First-principles data

## SnGe₂ (015) surface (Imma)
r²SCAN results
work function: 4.71 eV

## NbCF (P4/mmm)
r²SCAN results
energy of formation: -1.34 eV/atom

## lutetium hafnate (Cm)
HSE results
energy of formation: -3.63 eV/atom

## LaRh₂As (Cmcm)
r2SCAN+rVV10 results
density: 9.07 g/cm³
energy above competing phases: -14 meV/atom
cohesive energy: 5.73 eV/atom
states at Fermi level: 0.40 per eV per atom

## SmMgSb (I4/mmm), elements: metals
r²SCAN results
energy of the cheapest swap of two unlike atoms: 2.01 eV

## Pb₂Sc₇N₆ (P6₃/mmc)
r2SCAN+rVV10 results
energy of formation: -1.82 eV/atom

## V4Os (R-3m)
r²SCAN results
volume: 13.2 Å³/atom

## Cs₄NdH₂S₂ (P3̄m1)
r2SCAN+U+rVV10 results
volume: 35.9 Å³/atom